First-principles data

vacancy on the Ga site near the interface of SiO2 on both polar surfaces of Al0.25Ga0.75N, depth 3.9 Å in Al0.25Ga0.75N, interface 2 = N-polar (000-1) Al0.25Ga0.75N meeting SiO2, 4 N nearest neighbours by TASK (remark: one site in one model; a broken-symmetry spin state; the same calculation in HSE06 missed its lab check) => effective correlation energy U (charge 0) 0.74 eV
single sheet of InS in the GaSe structure type on a polar single sheet of Ga2Se3 in the α-In2Se3 structure type, 1×1 on 1×1 cells, the polar layer strained to fit, as the polar layer's dipole switches from away from GaSe-type InS to toward it by rev-vdW-DF2 (remark: not checked against measurements; sensitive to the choice of valence shells) => change in energy 0.87 meV/Å²
Si substituting for one Ti atom 0.2 Å below the (100) surface of TiN by r²SCAN+rVV10 on rescaled rev-vdW-DF2 geometries (remark: the same calculation in rev-vdW-DF2 missed its lab check on pure metals) => substitution energy (Si taken from solid Si, Ti returned to solid Ti) 3.84 eV
Si(100)-(2×1):F with F–Si–Si–F dimers, Si atom (in C6H15O3Si; bonded to 3 O, and to F of the surface) of reacted Si(OEt)4 (split into C6H15FO3Si (with F from the slab, with no bond to the surface) and C2H5O (on Si)), at a coverage of 0.85/nm² by r²SCAN ΔSCF on r²SCAN+rVV10 geometries (remark: not checked against measurements; other products may be lower) => core-level Si 2p3/2 binding-energy shift (relative to Si bonded to 4 O in gaseous Si(OEt)4) 0.62 eV, initial-state part of the Si 2p3/2 shift (relative to Si bonded to 4 O in gaseous Si(OEt)4) 1.50 eV, final-state (screening) part of the Si 2p3/2 shift (relative to Si bonded to 4 O in gaseous Si(OEt)4) -0.88 eV
gas-phase dissociative electron attachment e⁻ + MgCp2(OH2) → MgCp(OH2) + Cp⁻ by ωB97M-V//ωB97X-D3(BJ) (remark: not checked against measurements) => thermochemical threshold energy at 0 K 1.72 eV
amorphous indium zinc oxide with an atomic In:Zn ratio of 2:1, O atom (bonded to 3 In and 1 Zn; to 2 In and 2 Zn without the defect; 1.94 Å from the defect) at an O vacancy (charge +2; the missing O was bonded to 3 In and 1 Zn; nearest metals In at 2.0 Å, Zn at 2.4 Å, In at 2.5 Å, In at 2.6 Å and Zn at 3.2 Å) by LAK on r²SCAN geometries (remark: such values missed their lab check; a learned potential made the glass) => quadrupole coupling C_Q of ¹⁷O 2.71 MHz
amorphous oxide with a metal composition of In:Ga:Zn = 2:1:3, Zn atom (bonded to 4 O; 3.19 Å from the defect) at interstitial H (charge +1; as a hydroxyl; nearest metals Zn at 2.2 Å, Zn at 2.4 Å, Zn at 2.4 Å, Zn at 2.5 Å and Zn at 3.2 Å) by DFT (r2SCAN) (remark: not checked against measurements; a learned potential made the glass; includes a lasting rearrangement of the glass; without the cell's charged background, about 0.2 eV higher per unit of positive charge; with the core hole its sign may differ) => initial-state Zn 1s binding-energy shift (relative to its element's mean in the defect-free film) -0.26 eV, initial-state Zn 1s binding-energy shift (relative to the same atom without the defect) 0.10 eV
ordered Hf0.5Zr0.5O2 [Pc], Sc–Ti defect pair (ScHf–TiHf), polar orthorhombic phase, Hf and Zr in alternate (001) planes, charge 0, spin 1/2, about C1 symmetry, nucleus: Sc with 7 O at 2.10 to 2.32 Å, part of the defect, 2.16 Å from the atom with the most spin by PBEsol on HSE06 geometries (remark: not checked against measurements; a lower, rearranged state exists; the sign means little, as η is near 1) => quadrupole coupling eQVzz/h of ⁴⁵Sc -9.92 MHz
α-cristobalite SiO2(101) with 4.9 single silanols per nm², band of the O-H stretch of OH bonded to Si (one mode per cell) at the reacting site after the step O-HfCl3* + glycol → O-HfCl2(OCH2CH2OH)* + HCl (earlier: HfCl4 binds at O-H and loses Cl as HCl), 1.6 nm² cell by r²SCAN+rVV10 (remark: such values missed their lab check in r2SCAN+rVV10; the product may have lower forms) => harmonic wavenumber 3809 cm-1, anharmonic wavenumber (Morse estimate) 3623 cm-1, harmonic wavenumber with D in place of H 2773 cm-1
zincblende gallium monoarsenide [F-43m], interstitial Rh (Rh_{i}), N↑ − N↓ equivalent to 2 μB at q = +1 and 1 μB at q = 0 by DD-r²SCAN => transition level above valence band (+1/0) 0.81 eV, transition level below conduction band (+1/0) 0.54 eV
bare Ir(111), loss peak (mostly the umbrella of CH3 bonded to C) in the infrared difference spectrum (after less before, reacting groups only, field normal to the surface, 20 cm-1 line width) of the step ZnEt* → Zn* + Et* (earlier: ZnEt2 dissociates at its bond to Et), 1.0 nm² cell by r²SCAN+rVV10 (remark: such values missed their lab check in r2SCAN+rVV10; noisy force constants; the product may have lower forms) => harmonic wavenumber 1389 cm-1
Si dangling bond (backed by three N) after S addition, near the interface of Si3N4 on the polar faces of GaN, Si3N4/GaN interface #2 (N-polar, (000-1)), 1.0 Å on the amorphous Si3N4 side by DFT (r2SCAN) (remark: one site in one model; a lower structure may be missing; the passivant also bonds to other atoms; its rebonding leaves an atom further out short of a bond; involves a charge at which the stack's own anions bond to each other; the same calculation in HSE06 missed its lab check) => transition level above valence band of GaN (+1/-1) 1.43 eV
niobium diboride [P6/mmm], Mn_{i} diffusion by PBEsol on r²SCAN geometries (remark: not checked against measurements) => migration barrier (along [100]) 1.56 eV, migration barrier (within the (001) plane) 1.60 eV, migration barrier (in all three dimensions) 2.43 eV, solution energy at the highest saddle (against bulk Mn) 7.33 eV, energy of the true interstitial above the lowest form, where it takes a host atom's site 1.60 eV, migration barrier as a true interstitial, never resting on a host atom's site 0.00 eV
AlN(10-10) with all top-layer Al and N atoms singly terminated by OH and H, respectively, etch step *Al + *OH + HF(g) + H2O(g) → *Al-F + H2O(g) + H2O(g) (HF turning OH into H2O, with H2O as the proton's relay), cell area 0.93 nm² by r²SCAN+rVV10 (remark: not checked against measurements; the surface is metastable, as it has a lower form) => co-adsorption energy of both molecules before reaction (negative if bound) -1.30 eV, reaction energy (from the separated reactants to the separated products) -0.43 eV, reaction energy (from the separated reactants to the separated products, at the best site found) -0.43 eV, reaction energy (from the separated reactants to the adsorbed products, before desorption) -1.49 eV, desorption energy of both gaseous products 1.06 eV
SiH3CH3 adsorbate on delta-Ni2Si(100) indexed with b < a < c, Ni termination, precovered with CH3 at 7.6 nm⁻², supercell area of 1.05 nm² by rev-vdW-DF2 (remark: this method missed its lab check on clean surfaces; it may split as it lands; it binds differently on the clean surface) => change in adsorption energy from the clean surface (positive if weaker) 1.56 eV
amorphous indium zinc oxide with an atomic In:Zn ratio of 1:1, In atom (bonded to 5 O; to 4 O without the defect; 3.41 Å from the defect) at an O vacancy with one H 3.4 Å away (charge -1; as H on metal; the missing O was bonded to 3 In and 1 Zn; the metals nearest to the vacant site are Zn at 1.6 Å, In at 1.9 Å, In at 1.9 Å, In at 2.8 Å and In at 3.4 Å) by DFT (r2SCAN) (remark: not checked against measurements; a learned potential made the glass; it may ionize in a larger cell; metals trap two of the electrons, and in HSE06 such forms are almost never as stable as charge +1; without the cell's charged background, about 0.2 eV higher per unit of positive charge; with the core hole its sign may differ) => initial-state In 1s binding-energy shift (relative to its element's mean in the defect-free film) -0.47 eV, initial-state In 1s binding-energy shift (relative to the same atom without the defect) -0.47 eV
hydroxylated α-Al2O3(0001), with 15.3 bridging OH per nm², reaction O-H* + SiHMe(OEt)2 → O-SiHMe(OEt)* + EtOH (first ligand exchange), 1.37 nm² cell by RPBE//r²SCAN+rVV10 (remark: not checked against measurements) => adsorption energy before reaction (negative if bound) 0.39 eV, reaction energy (from the separated reactants to the separated products) 0.62 eV, reaction energy (from the separated reactants to the separated products, at the best site found) 0.45 eV, reaction energy (from the separated reactants to the adsorbed products, before desorption) 0.51 eV, desorption energy of the gaseous product 0.12 eV
beta-trisilicon tetranitride, interstitial Ag (Ag_{i}), charge 0, spin 1/2, about C3h symmetry, nucleus: Ag with 9 N at 2.53 to 2.86 Å and 3 Si at 2.71 Å, part of the defect and with the most spin by DD-PBE0 on HSE06 geometries => net spin on the atom (in its Voronoi cell) 0.426 electrons
amorphous gallium zinc oxide with an atomic Ga:Zn ratio of 2:1, Ga atom (with a share of the trapped electrons; neighbours O at 1.85, 1.85 and 1.89 Å; nearest metal Ga at 2.38 Å; 4.75 Å from the defect) at interstitial H (charge -1; as a hydroxyl; nearest metals Ga at 2.4 Å, Zn at 2.5 Å, Ga at 2.7 Å, Zn at 2.8 Å and Ga at 2.9 Å) by DFT (r2SCAN) (remark: such values missed their lab check; a learned potential made the glass; metals trap two of the electrons; includes a lasting rearrangement of the glass) => quadrupole coupling C_Q of ⁷¹Ga 16.0 MHz, field-gradient asymmetry η 0.65
Ni [Fm-3m], free-standing 1 nm diameter [100] nanowire, 26 atoms per repeat by r²SCAN on rescaled PBEsol geometries (remark: this method missed its lab check on elements' work functions) => work function 4.42 eV
H_i defect in amorphous In-Sn oxide, cation ratio In:Sn = 5:1, electron chemical potential at the CBM, ½H2 as the reservoir by HISS (remark: a learned potential made the glass; not checked against measurements) => standard deviation over sites of the formation energy (charge +1) 0.25 eV, standard deviation over sites of the formation energy (charge -1, counting only the hydride at -1) 0.44 eV
fully H-covered Ge(111) (one terminal H per top Ge), C atom (in C6H18HfN3; bonded to 3 H and N; one of 6 alike) of the adsorbed product of the step Ge-H* + Hf(NMe2)4 → Ge-Hf(NMe2)3* + HNMe2, at a coverage of 0.80/nm² by r²SCAN on r²SCAN+rVV10 geometries (remark: the product may have lower forms) => Bader charge of C (ground state) 0.36 e, Bader charge of C (with the core hole, counting its charge) -0.73 e, adsorbate's gain of Bader electrons with the core hole (which overstates the charge transfer) 0.16, range of the initial-state C 1s shifts over the like atoms (highest less lowest) 0.15 eV
gas-phase reaction [Sc(SiH3)3]2 → 2 Sc(SiH3)3 by a collision-limit estimate on ωB97M(2)//PBE0-D3(BJ) (remark: not checked against measurements) => log10 of an upper bound on the high-pressure rate constant in s⁻¹ (200 °C) -18.4, log10 of an upper bound on the high-pressure rate constant in s⁻¹ (300 °C) -11.4, log10 of an upper bound on the high-pressure rate constant in s⁻¹ (400 °C) -6.5
rock salt Al0.67Sc0.33N with As on 8.33% of the anion sites, stress-free, one quasi-random Al32Sc16N44As4 cell by DFT (PBEsol) (remark: the same calculation in HSE06 missed its lab check) => computed band gap (counting any defect levels) 0.2 eV
reaction Co(tmeda)Cl2* → Co(CH3N(CH2)CH2CH2N(CH3)CH3)Cl2* + H* on Co/Si-terminated CoSi(100) precovered with 5.1 CH3 per nm², 1.56 nm² cell, tmeda: tetramethylethylenediamine by harmonic transition-state theory on r²SCAN+rVV10//rev-vdW-DF2 (remark: the same calculation in rev-vdW-DF2 missed its lab check on clean surfaces' barriers; the energy of spin polarization is rev-vdW-DF2's; the barrier may be too low, as DFT didn't follow the whole path; the slab's lower magnetic state isn't used; may be too fast, as any rise to the separated fragments isn't counted; may be off by tenths of an eV, from the treatment of spin) => log10 of the forward rate constant in s⁻¹ (200 °C) -4.1, log10 of the forward rate constant in s⁻¹ (300 °C) -1.0, log10 of the forward rate constant in s⁻¹ (400 °C) 1.1
the aqueous cleavage of the Si-Br bond of Si(SiH3)3-Br (a cluster model of silicon after a halogen's etch) by acid hydrolysis with H3O⁺, no further explicit waters, etchant at 1 mol/L, direct path with no adduct by B3LYP-D4/C-PCM (remark: this method missed its lab check; with so few waters the barrier may be far off) => Gibbs energy rise at 25 °C (between the two points that set ωB97M-V's barrier) 180.2 kJ/mol
aqueous cleavage of the Si-As bond of SiH2(OH)-AsH2 (a cluster model of arsenic-doped silicon) by water (helped by H3PO4), 1 M etchant, +3 explicit H2O, direct reaction, no adduct formed by B3LYP-D4/C-PCM (remark: this method missed its lab check) => Gibbs energy rise at 25 °C (between the two points that set ωB97M-V's barrier) 61.2 kJ/mol
rhenium(10-11) surface [P63/mmc], slab thickness 16.8 Å, relaxed 1×1 surface cell, interlayer spacing at the cut 1.75 Å, Re at a depth of 0.33 Å from the outermost atom by DFT (r2SCAN) (remark: in r2SCAN the structure is unstable, or nearly so, even before it's strained) => outward displacement from the bulk site -0.05 Å, lateral displacement from the bulk site 0.07 Å, Bader charge -0.07 e, shortest Re-Re distance 2.676 Å
W(110)/a-Al2O3/W(110) (+6.2 O/nm²), O atom (bonded to 3 Al at 1.82 to 1.88 Å; 2.8 Å from the defect's centre; 3.3 Å into the amorphous Al2O3 from the electrode's outer plane) at interstitial O (1.3 Å outside the electrode's outer plane) in a stack by r²SCAN ΔSCF (remark: atoms' shifts narrowly missed their lab check; one small model of the interface; the stack has a lower, rebuilt form) => core-level O 1s binding-energy shift (relative to the same atom without the defect) -0.19 eV
amorphous Ga-Zn oxide (Ga:Zn = 1:5), mean spectrum of 8 random O atoms, defect-free, quenched sample 6, 1 eV broadening, energy scale calibrated to ZnO's measured peak by r²SCAN with half a core hole (remark: not checked against measurements; a learned potential made the glass) => peak cross-section of the O K-edge absorption (the only peak) 1.13 Mb
bare monoclinic ZrO2(-111), C atom (bonded to O and Co; one of 5 alike) of intact adsorbed dicobalt hexacarbonyl tert-butylacetylene, coverage 0.75 per nm² by r²SCAN ΔSCF on r²SCAN+rVV10 geometries (remark: not checked against measurements; at best metastable, as a reacted form is lower; less sure, as electrons probably drifted into a level that the hole pulls down) => core-level C 1s binding-energy shift (relative to C bonded to O and Co in gaseous CCTBA, a mean over 6 such atoms) -1.19 eV, final-state (screening) part of the C 1s shift (relative to C bonded to O and Co in gaseous CCTBA, a mean over 6 such atoms) -0.99 eV
hydroxylated (0001) face of La2O3 in the hexagonal phase with an areal density of 10.0 OH per nm², band of the bend of OH bonded to Hf and La (mixed with the bend of OH bonded to three La; one mode per cell) at the reacting site after the step O-HfCl3* + H2O → O-HfCl2(OH)* + HCl (earlier: HfCl4 binds at O-H and loses Cl as HCl), 1.2 nm² surface cell by rev-vdW-DF2 (remark: such values missed their lab check in r2SCAN+rVV10; one of several forms of this termination; the product may have lower forms; less sure, as it couples to atoms that were held) => harmonic wavenumber 626 cm-1